DFT results

Au (space group Fm-3m), free-standing 5 nm thick (111) film, 21 atomic layers
functional: PBEsol + non-self-consistent spin-orbit coupling on rescaled r2SCAN geometries
N(EF): 0.303 states/(eV atom)

amorphous oxide with a metal composition of In:Ga:Zn = 3:2:1, O atom (bonded to 2 In and 1 Ga at 1.86 to 2.16 Å), undefected host, quenched structure no. 3
functional: r2SCAN with semicore states
remark: such values missed their lab check; a learned potential made the glass
nuclear quadrupole coupling constant C_Q of ¹⁷O: 4.94 MHz

NbF5/Si-terminated NbSi2(10-12) with an Nb precoverage of 16.9 nm⁻², simulation cell of 1.53 nm² in the surface plane
functional: rev-vdW-DF2
remark: this method missed its lab check on clean surfaces; the surface itself rearranges; an adsorbed state may be short-lived; it may split as it lands; a ligand has nearly left the adsorbed molecule; the layer has a lower arrangement that the search missed; the layer is metastable
E_ads − E_ads(clean surface), positive if weaker: -4.32 eV

HfSiO4 (space group I41/amd), B on Si's site next to Ti on Hf's site, charge 0, spin 1/2, about Cs symmetry, nucleus: Ti with 8 O at 1.98 to 2.28 Å, part of the defect, 2.03 Å from the atom with the most spin
functional: DD-PBE0 on HSE06 geometries
remark: not checked against measurements; a lower, rearranged state exists
e²qQ/h of ⁴⁷Ti: 32.3 MHz

the aqueous cleavage of the Si-O bond of SiF3-OGa(OH)2(H2O) (a cluster model of a silicate of Ga) by HF2⁻, 3 further explicit waters, etchant at 1 mol/L, associative path
functional: ωB97M-V/SMD//B3LYP-D4
remark: this method missed its lab check; the change with temperature is unreliable; the metal has fewer neighbors than in many solids, so may react far more easily than its film; the metal may hold too few waters; forms with a further bridge, which can be much lower, were left out
effective activation Gibbs energy at 80 °C (maximum rise above the lowest preceding minimum, reactants included): 48.5 kJ mol⁻¹
log10 of the reaction rate per bond in 1/s from the Eyring equation at 80 °C with 1 M etchant: 5.7

a Ga vacancy with added H near the interface of Al2O3 on GaN(0001), 3.4 Å into the GaN from interface 1, the Ga face, (0001), of GaN against Al2O3
functional: r²SCAN
remark: one site in one model; not checked against measurements
Eb (positive = bound) vs. H_i at 5.1 Å depth in GaN, EF = E_CBM of GaN: 3.39 eV

monoclinic ZrO2 (space group P21/c), vanadium (V, which isn't a vacancy) on Zr's site, net spin 0 μB at charge +1 and 1 μB at charge 0
functional: HISS
remark: from an extrapolated curve; such barriers missed their lab check, and real ones can be far lower
classical electron-capture energy barrier from the crossing of the configuration-coordinate curves, initial charge +1: 1.81 eV

FeAl (space group Pm-3m), cleavage on the (111) plane, cut between atomic planes 0.82 Å apart, with Fe outermost on one side and Al on the other
functional: PBEsol on rescaled r2SCAN geometries
remark: not checked against measurements
work of cleavage into two relaxed (1×1) surfaces: 6.61 J m-2
rigid decohesion energy (sum over both surfaces, no relaxation): 6.85 J m-2
σ_max of the rigid traction–separation curve (estimated at the r²SCAN peak position): 38.1 GPa

AlN(10-10) fully covered with Al–NH2 and N–H groups (one adsorbate per top-layer Al or N), band of the Al-N stretch of NH2 bonded to Al (one mode per cell), lateral cell size 0.9 nm²
functional: GGA-PBEsol
remark: not checked against measurements; rough, from few k-points
in-plane IR intensity per cell (x + y): 370 km/mol

Zr(NMe2)4 adsorbed on hydroxylated β-Ga2O3(010), with 5.8 terminal OH and 5.8 bridging OH per nm², undissociated, 0.73 molecules/nm²
functional: r2SCAN+rVV10
remark: at best metastable, as a reacted form is lower in r2SCAN+rVV10
net Bader charge of the adsorbate: 0.16 e
vacuum level shift ΔE_vac due to adsorption: -0.50 eV

tungsten disilicide (space group I4/mmm), chlorine interstitial (Cl_i), P_HCl = P_H2 = 1 bar, solid solution only, compounds not considered
functional: r²SCAN
remark: not checked against measurements
log₁₀ ceq (dissolved Cl atoms per host atom, T = 100 °C): -138.7
log₁₀ ceq (dissolved Cl atoms per host atom, T = 400 °C): -79.3
log₁₀ ceq (dissolved Cl atoms per host atom, T = 800 °C): -51.6

initially bare Si(111), with adatoms and rest atoms (2×2), after adsorbing 3.9 F per nm², removal of one surface atom as SiF4(g), 1.53 nm² cell
functional: HSE06//r2SCAN+rVV10
remark: not checked against measurements; an upper bound
energy of removal at the most favourable site found, using surface ligands where any are needed: 3.25 eV

Ru(acac)2(CO)2* → Ru(acac)2(CO)* + CO* step on ruthenium (10-15) bearing 10.6 adsorbed B atoms per nm², 1.69 nm² cell, acac: acetylacetonate
functional: harmonic transition-state theory on r2SCAN+rVV10//rev-vdW-DF2
remark: the same calculation in rev-vdW-DF2 missed its lab check on clean surfaces' barriers; the surface itself rearranges; the search may have missed a lower arrangement of the layer; DFT didn't follow the whole path; may be too fast, as any rise to the separated fragments isn't counted
log10 kf(200 °C) in s⁻¹: 5.7
log10 kf(300 °C) in s⁻¹: 7.1
log10 kf(400 °C) in s⁻¹: 8.0
log10 of the reaction probability per incident gas molecule at 300 °C: 0.0

amorphous In-Ga-Zn oxide (In:Ga:Zn = 1:4:1), O atom (bonded to 1 In, 2 Ga and 1 Zn; 3.36 Å from the defect) at interstitial H (charge -1; as H on metal; nearest metals Ga at 1.8 Å, In at 1.9 Å, Ga at 2.8 Å, Ga at 3.0 Å and Zn at 3.2 Å)
functional: r²SCAN
remark: not checked against measurements; a learned potential made the glass; usually not the lowest form at this charge; without the cell's charged background, about 0.2 eV higher per unit of positive charge; with the core hole its sign may differ
O 1s binding energy shift in the initial-state approximation, relative to the O mean in the pristine film: 0.36 eV
initial-state contribution to the O 1s binding energy shift, referenced to the same atom with no defect present: -0.49 eV

amorphous oxide with a metal composition of In:Ga:Zn = 3:1:1, In atom (bonded to 5 O; 3.54 Å from the defect) at an O vacancy (charge +2; the missing O was bonded to 3 In; nearest metals In at 2.2 Å, In at 2.5 Å, In at 3.1 Å, Ga at 3.5 Å and In at 3.5 Å)
functional: r²SCAN
remark: not checked against measurements; a learned potential made the glass; without the cell's charged background, about 0.2 eV higher per unit of positive charge; with the core hole its sign may differ
In 1s binding energy shift in the initial-state approximation, relative to the In mean in the pristine film: 0.01 eV
initial-state contribution to the In 1s binding energy shift, referenced to the same atom with no defect present: 0.09 eV

the reaction Al(CH3)(Cp)* → Al(CH3)* + (Cp)* on Al/Co-terminated CoAl(110)
functional: harmonic transition-state theory on r2SCAN+rVV10//rev-vdW-DF2
remark: the same calculation in rev-vdW-DF2 missed its lab check on barriers; an adsorbate's ring lies on the surface, and has nearly left its metal; the energy of spin polarization is rev-vdW-DF2's; the slab's lower magnetic state isn't used
log10 kf(200 °C) in s⁻¹: 6.7
log10 kf(300 °C) in s⁻¹: 7.9
log10 kf(400 °C) in s⁻¹: 8.7

clean Pt(111), Cl atom (bonded to Mo, and to Pt of the surface; Cl-Mo 2.73 Å, Cl-surface Pt 2.34 Å) of intact adsorbed MoO2Cl2, at a coverage of 0.94/nm²
functional: r2SCAN ΔSCF on r2SCAN+rVV10 geometries
remark: not checked against measurements; partly dissociated, with a bond stretched by over 18%
Cl 2p3/2 binding energy shift relative to Cl bonded to Mo in gas-phase MoO2Cl2 (work function of the adsorbate-free surface added): -3.33 eV
Cl 2p3/2 BE shift, initial-state part (adsorbate-free surface WF added, reference: Cl bonded to Mo in gas-phase MoO2Cl2): -0.36 eV
Cl 2p3/2 BE shift due to final-state effects, referenced to Cl bound to Mo in MoO2Cl2 vapor (WF of the adsorbate-free surface added to the BE): -2.97 eV

zirconium monocarbide (space group Fm-3m), silver diffusion by exchange with a vacancy, substituting for C, as a complex with a vacant C site
functional: r²SCAN
μ(Ag) in the lowest-energy state: 0 Bohr magnetons
ΔV_rel (ground state): 17.3 Å3
minimum Ag-Zr distance in the ground state: 2.59 Å
minimum Ag-C distance in the ground state: 3.32 Å

wurtzite beryllia, defect pair of lithium substituting for beryllium and boron substituting for beryllium (Li_Be–B_Be), most favourable atomic arrangement for each defect charge
functional: HSEsol
remark: not checked against measurements
(+/0) thermodynamic transition level above the valence band edge: 0.26 eV
linear pressure coefficient of ε(+1/0) − E_VBM: -6 meV/GPa
∂(E_CBM − ε(+1/0))/∂P: 56 meV/GPa

α-aluminum oxide, defect pair of magnesium substituting for aluminum and germanium substituting for aluminum (Mg_Al–Ge_Al), charge -1, spin 1/2, about C3 symmetry, nucleus: Mg with 6 O at 1.95 to 2.11 Å, part of the defect, 2.72 Å from the atom with the most spin
functional: DD-PBE0 on HSE06 geometries
remark: this charge is never the stable one; the isotropic part lacks core polarization
isotropic hyperfine constant a(²⁵Mg): 0.38 MHz
b(²⁵Mg) = (A∥ − a)/2: -0.11 MHz

the gas-phase dissociative ionization e⁻ + SbCl3(PMe3) → SbCl2(PMe3)⁺ + Cl + 2 e⁻
functional: r2SCAN-D4//ωB97X-D3(BJ)
remark: not checked against measurements
thermodynamic threshold (T = 0 K): 9.25 eV

IrSi (space group Pnma), Be on Si's site
functional: r²SCAN
Bader charge on Be: 1.59 e
magnetic moment on the Be atom: 0 Bohr magnetons
defect relaxation volume: -4.1 Å3
shortest Be-Ir interatomic distance: 2.40 Å
shortest Be-Si interatomic distance: 2.62 Å

Co at the Rh Σ3 (112)[1-10] symmetric tilt GB (fcc), one impurity atom per 0.71 nm²
functional: RPBE
remark: the same calculation in r2SCAN missed its lab check
solute binding energy at the most stable site relative to a substitutional site in bulk Rh, negative if bound: -0.11 eV

non-polar Pbcn phase of HfO2 with 6.25% of the cations replaced by Y and 6.25% by Nb, Hf28Y2Nb2O64 SQS supercell, one configuration, matched to the polar phase's (001) plane at 0% biaxial strain, own lowest-energy orientation
functional: r²SCAN
remark: not checked against measurements
total energy difference with respect to the Pca2_1 ferroelectric film: 37.3 meV per formula unit

Ge(100)-(2×1), with one H on each dimer atom, Zr atom (in C6H18N3Zr; bonded to 3 N, and to Ge of the surface) of the adsorbed product of the step Ge-H* + Zr(NMe2)4 → Ge-Zr(NMe2)3* + HNMe2, coverage 0.78 per nm²
functional: r2SCAN ΔSCF on r2SCAN+rVV10 geometries
remark: its lab check passed, but had no case like this; its calibration, in a metal, may not carry over; the product may have lower forms; less sure for a transition metal in a compound
Zr 3d5/2 BE (vs. E_vac of the adsorbate-free surface, one-point calibration to experiment): 185.09 eV

GaAs(110) with Ga-OH and As-H surface groups, one on each top Ga and As atom, reaction O-H* + TiCl4 → O-TiCl3* + HCl (first ligand exchange), 1.35 nm² slab cell
functional: RPBE//r2SCAN+rVV10
remark: r2SCAN+rVV10 missed its lab check on barriers; a lower path may exist
activation barrier from the adsorbed state: 0.52 eV
ΔETS with reactants at infinite separation as reference: 0.64 eV
reverse reaction barrier relative to the adsorbed product state: 0.72 eV
effective energy barrier including the desorption step (largest climb from any state to any later state): 0.64 eV

amorphous oxide with a metal composition of In:Ga:Zn = 2:1:2, Zn atom (with a share of the trapped electrons; neighbours O at 1.94, 2.04 and 2.06 Å; nearest metal Zn at 2.44 Å; 4.71 Å from the defect) at interstitial H (charge -1; as a hydroxyl; nearest metals Zn at 2.6 Å, In at 2.6 Å, In at 2.9 Å, In at 2.9 Å and In at 3.0 Å)
functional: HSE06 on r2SCAN geometries
remark: such values missed their lab check; a learned potential made the glass; it may ionize in a larger cell; metals trap two of the electrons, and in HSE06 such forms are almost never as stable as charge +1
electric quadrupole interaction constant C_Q(⁶⁷Zn): -16.5 MHz
EFG tensor asymmetry: 0.71

titania (space group I41/amd), anatase, uniaxial-stress tensile loading along [110]
functional: r²SCAN
remark: not checked against measurements; approximate; only a few wavevectors were tested
ideal strength (true stress, limited by elastic instability): 9.93 GPa
engineering strain at which the crystal first becomes unstable in tension: 5.4 %

second transition state in the aqueous oxidation of the Si-Ge bond of Si(GeH3)2(OH)-GeH3 (a cluster model of SiGe) by H2O2 with HCl, 3 further explicit waters, etchant at 1 mol/L, its parts already together, multistep oxidation; at this point: Si-O forms, Ge-O forms, Si-Ge breaks and O-O breaks
functional: ωB97M-V/SMD//B3LYP-D4
remark: a structure keeps a stray imaginary mode
Wiberg bond order between the central Si and the leaving Ge: 0.75
charge of the central Si in Knizia's intrinsic atomic orbital scheme: 0.68 e
net atomic charge of the leaving Ge from IAO population analysis: 0.28 e
WBI(Si–O, forming): 0.06

polar orthorhombic (Pca21) Hf0.25Zr0.75O2 with Ca on 3.12% of the cation sites and compensating vacancies on 1.56% of the O sites, stress-free, one quasi-random Zr24Hf7CaO63 cell, uniform polarization reversal with the polar and spacer layers swapping roles
functional: r2SCAN+rVV10
average relative displacement of anions and cations on polarization reversal: 0.539 Å
effective charge per anion over the polarization reversal path: -1.97 e

2H-MoTe2:V (P63/mmc, [V] = 4.1×10²⁰ cm⁻³, 3.12% of Mo sites), non-SOC calculation, bulk layered phase, ordered array of charge-neutral dopants, undoped lattice constants from r2SCAN+rVV10
functional: r2SCAN on r2SCAN+rVV10 geometries
remark: not checked against measurements
ΔEV on doping (host-core aligned): 0.049 eV
valence-band-edge spectral weight after doping: 93 %
V character at the top of the valence band: 5.5 %
difference in valence band edge energy between spin channels (minority minus majority): 0.011 eV
dopant-induced CB edge shift (host-core reference): 0.020 eV
CBM spectral weight: 99 %

Ru_i in amorphous As2Se3, EF = E_CBM − Eg/2
functional: DD-PBE0 on r2SCAN geometries
remark: the same calculation in r2SCAN missed its lab check; a learned potential made the glass; the guest binds to a flaw of the glass in some cells
most stable charge state: 0.00 e